Simulation summary

ordered CdS0.5Se0.5 (space group R3m, rhombohedral) by GGA-PBEsol -> length of lattice vector a 4.212 angstrom, lattice parameter c 20.68 angstrom, mass density 5.267 g/cc, average nearest-neighbor distance ⟨d_NN⟩ 2.553 angstrom, average bond length from S to its 4 closest atoms 2.545 angstrom
SiGe (space group R-3m) by GGA-PBEsol -> length of lattice vector a 3.921 angstrom, lattice parameter c 19.18 angstrom, mass density 3.930 g/cc, average nearest-neighbor distance ⟨d_NN⟩ 2.372 angstrom, minimum interatomic distance excluding H atoms 2.345 angstrom
Sc3In2Ga3 (space group P-6m2, hexagonal), Cd-for-In substitution (CdIn) (site 2 of 2), 25% Cd doping by LDA -> length of lattice vector a 6.286 angstrom, lattice parameter c 4.584 angstrom, doped-site bond distance d_avg, averaged over the 12 nearest neighbours 3.044 angstrom, relative change in volume per atom -0.611 %
ordered Sn1.5Ge0.5C (space group P3m1, trigonal), B-for-C substitution (BC) (site 1 of 4), 25% B doping by rev-vdW-DF2 -> length of lattice vector a 3.787 angstrom, lattice parameter c 19.70 angstrom, doped-site bond distance d_avg, averaged over the 4 nearest neighbours 2.272 angstrom, relative change in volume per atom 1.549 %
VAl (space group P4/mmm, tetragonal), Ga-for-Al substitution (Ga_Al), 12.5% Ga doping by GGA-PBE -> length of lattice vector a 2.671 angstrom, lattice parameter c 4.017 angstrom, doped-site bond distance d_avg, averaged over the 12 nearest neighbours 2.736 angstrom, relative change in volume per atom -0.198 %
FeNiGe2 (space group Pmn2_1, orthorhombic) by GGA-PBEsol -> length of lattice vector a 3.081 angstrom, b 5.446 angstrom, lattice parameter c 6.099 angstrom, mass density 8.431 g/cc, average nearest-neighbor distance ⟨d_NN⟩ 2.317 angstrom, smallest interatomic separation 2.307 angstrom
Co3Pt3Ni2 (space group R3m), Cu substituting for Pt (next to 3 Ni and 9 Pt), 8.33% Cu by GGA-PBE -> length of lattice vector a 2.654 angstrom, lattice parameter c 50.90 angstrom, doped-site bond distance d_avg, averaged over the 12 nearest neighbours 2.702 angstrom, relative change in volume per atom -1.070 %
CoPtNi2Si4 (space group Pm), Ga substituting for Si (site 2 of 4), 25% Ga by r²SCAN -> length of lattice vector a 5.230 angstrom, b 3.340 angstrom, lattice parameter c 5.937 angstrom, doped-site bond distance d_avg, averaged over the 8 nearest neighbours 2.504 angstrom, relative change in volume per atom 2.772 %
BaPbZr2O6 (space group Pmm2, orthorhombic), F-for-O substitution (FO) (4-fold site), 16.7% F doping by GGA-PBEsol -> length of lattice vector a 4.180 angstrom, b 8.333 angstrom, lattice parameter c 4.258 angstrom, doped-site bond distance d_avg, averaged over the 2 nearest neighbours 2.154 angstrom, relative change in volume per atom 1.194 %
rhombohedral Sb, Si at a substitutional site (SiSb), (0001)-oriented, in-plane biaxial strain of +1.5%, 1 of 32 sites doped by GGA-PBEsol -> length of lattice vector a 4.389 angstrom, lattice parameter c 10.81 angstrom, doped-site bond distance d_avg, averaged over the 6 nearest neighbours 2.968 angstrom, relative change in volume per atom -0.427 %
ScSi2NbO8 (space group I-4m2, tetragonal), Ga-for-Si substitution (GaSi) (site 1 of 2), 1 out of 6 by r²SCAN -> length of lattice vector a 6.501 angstrom, lattice parameter c 6.039 angstrom, doped-site bond distance d_avg, averaged over the 4 nearest neighbours 1.797 angstrom, relative change in volume per atom 2.176 %
Ga3As2Sb (space group P3m1, trigonal), Se-for-As substitution (SeAs) (site 1 of 2), 1 out of 8 by r²SCAN -> length of lattice vector a 4.161 angstrom, lattice parameter c 10.10 angstrom, doped-site bond distance d_avg, averaged over the 4 nearest neighbours 2.605 angstrom, relative change in volume per atom 1.716 %
ordered CdSe0.5Te0.5 (space group P3m1, trigonal) by GGA-PBEsol -> length of lattice vector a 4.448 angstrom, lattice parameter c 7.277 angstrom
Fe3CoPt5Ni3 (space group P2/m, monoclinic) by GGA-PBE -> length of lattice vector a 5.321 angstrom, b 3.787 angstrom, lattice parameter c 8.282 angstrom, conventional unit-cell parameter β 105.9 °
GaAl5Sb6 (space group Cm, monoclinic), Te-for-Sb substitution (TeSb) (site 2 of 6), 8.33% Te doping by GGA-PBEsol -> length of lattice vector a 18.90 angstrom, b 4.395 angstrom, lattice parameter c 8.767 angstrom, doped-site bond distance d_avg, averaged over the 4 nearest neighbours 2.757 angstrom, relative change in volume per atom 0.992 %
ordered Ga0.5Al0.5 (space group Pm, monoclinic), Cd-for-Al substitution (CdAl) (next to 8 Al and 4 Ga), 1 out of 16 by GGA-PBEsol -> length of lattice vector a 4.906 angstrom, b 3.030 angstrom, lattice parameter c 9.470 angstrom, doped-site bond distance d_avg, averaged over the 12 nearest neighbours 2.940 angstrom, relative change in volume per atom 1.314 %